r2SCAN meta-GGA gives tetragonal RbMnCoAs2 [I-4m2] a density of 5.11 g/cm^3, an E_compound − E_competing phases of 19 meV per atom, a cohesive energy of 3.36 eV/atom and a DOS(EF) of 0.28 per eV per atom.
r2SCAN meta-GGA gives hexagonal CsBiO3 [P63/mmc] a net magnetic moment μ of 0.00 μ_B/atom.
r2SCAN meta-GGA gives a (100)-oriented surface of monoclinic MgZnBeTe3 [Cc] a specific surface energy of 0.28 J m⁻².
r2SCAN+D4 gives orthorhombic HgMo2O7 [Cmc21] a formation energy from the elements of -1.67 eV/atom.
r2SCAN meta-GGA predicts that tetragonal Zn9Al4Sb4Se9 [I-4] has a shear modulus of elasticity of 30 GPa and a modulus of elasticity of 76 GPa.
r2SCAN meta-GGA predicts that monoclinic PbSbF7 [P21] has a density of 4.84 g/cm^3, an E_compound − E_competing phases of 9 meV per atom and a cohesive energy of 3.84 eV/atom.
r2SCAN meta-GGA predicts that tetragonal Ca3Ga2Hf2SiO12 [I41/acd] has a density of 5.64 g/cm^3, an E_compound − E_competing phases of -35 meV per atom and a cohesive energy of 6.37 eV/atom.
r2SCAN meta-GGA predicts that tetragonal CaCuN [P42/mmc] has a bulk modulus K of 103 GPa.
r2SCANh predicts that tetragonal SrBi2O4 [I4/mmm] has a calculated direct band gap of 1.96 eV, a calculated fundamental gap including spin–orbit effects of 1.34 eV, a density of 7.49 g/cm^3 and an E_compound − E_competing phases of 79 meV per atom. Experimentally, SrBi2O4 (C2/m) has a density of 7.392 g/cm³ (from XRD lattice parameters).
r2SCAN+rVV10 predicts that tetragonal Cs3Sr2F7 [I4/mmm] has a shear modulus of elasticity of 17 GPa and a modulus of elasticity of 45 GPa.
r2SCANh predicts that tetragonal MgHfN2 [I41/amd] has a calculated direct band gap of 1.81 eV, a calculated fundamental gap including spin–orbit effects of 1.74 eV, a density of 8.62 g/cm^3 and an E_compound − E_competing phases of -169 meV per atom.
r2SCAN meta-GGA gives monoclinic Pt2GeSi [P21/m] a density of 12.91 g/cm^3, an E_compound − E_competing phases of 8 meV per atom, a cohesive energy of 5.55 eV/atom and a DOS(EF) of 0.23 per eV per atom.
r2SCAN meta-GGA predicts that Y3GeTe2 [I4/mmm] has a mean atomic volume of 28.3 Å³/atom.
r2SCAN meta-GGA predicts that orthorhombic BaCu2P4 [Fddd] has a net magnetic moment μ of 0.00 μ_B/atom.
r2SCAN meta-GGA gives orthorhombic Ba6Ge5N2 [Pmmn] a formation energy from the elements of -0.74 eV/atom.
band alignment (HSE06, as a correction to r2SCAN+rVV10) predicts that a (010)-oriented surface of monoclinic CsInBr3 [P21/c] (against: TiO2) (remark: about 0.8 eV more on a face of like energy) has a CBO with respect to rutile TiO2 (HSE06, lowest-energy surface) of 0.80 eV.
RPBE gives a (211)-oriented surface of tetragonal Ni2B (dinickel boride) [I4/mcm] (slab: large) an energy of adsorption of COOH (GGA-RPBE) of -0.45 eV, an energy of adsorption of HCOO (GGA-RPBE) of -0.93 eV and a RPBE adsorption energy difference (COOH minus HCOO) of 0.48 eV.
r2SCAN meta-GGA predicts that tetragonal Lu2MgZrN4 [I4/mmm] has a formation energy from the elements of -1.82 eV/atom.
r2SCAN meta-GGA predicts that Mg2Pt6B [Fm-3m] has a mean atomic volume of 14.7 Å³/atom.
derived from a search for surface states (r2SCAN) gives tetragonal BeSiN2 (beryllium silicon nitride) [P-4m2] (remark: may differ on a face or cut of like energy) a surface-to-bulk band gap ratio (semilocal DFT) of 80 %.
r2SCAN meta-GGA predicts that a (100)-oriented surface of triclinic K5La4HO8 [P-1] has a specific surface energy of 0.72 J m⁻².
r2SCAN meta-GGA predicts that the (010) surface of Nb6I13F [Aea2] has an ionization potential of 5.29 eV.
a fit to the RPA's screening (on r2SCAN's bands) gives K6Li4Ba5Mg5H30 [R3m] a reciprocal screening length of 1.19 Å⁻¹.
r2SCAN meta-GGA gives triclinic SrMnSiO5 [P-1] a maximum local moment m_max of 2.37 Bohr magnetons, a saturation magnetisation μ_0M_s of 0.00 T and an energy advantage of parallel spin alignment over the best alternative arrangement of -35.5 meV per magnetic atom.
r2SCAN meta-GGA predicts that monoclinic Nd2MgSiO6 [P21/c] has a formation energy from the elements of -3.40 eV/atom.
r2SCAN+rVV10 predicts that orthorhombic Rb2CuZnAlTe4 [I222] has a formation energy from the elements of -0.78 eV/atom.
r2SCAN+rVV10 gives orthorhombic Ca3TeSe2 [Immm] a mean atomic volume of 27.8 Å³/atom.
r2SCAN meta-GGA gives triclinic MoB2O6 [P-1] a shear modulus of elasticity of 8 GPa and a modulus of elasticity of 19 GPa.
r2SCAN meta-GGA gives the (111) surface of Na8Al6HSi6O26Br [P1] a specific surface energy of 1.17 J m⁻².
r2SCAN+rVV10 predicts that rhombohedral Cd3InSbTe3 [R3m] has a mean atomic volume of 34.8 Å³/atom.
r2SCAN meta-GGA gives a (110)-oriented surface of tetragonal Tm2InSi2 [P4/mbm] a work function Φ of 3.61 eV.
r2SCAN meta-GGA predicts that rhombohedral Ti9C8 [R-3] has a density of 4.77 g/cm^3, an E_compound − E_competing phases of -6 meV per atom, a cohesive energy of 7.05 eV/atom and a DOS(EF) of 0.20 per eV per atom.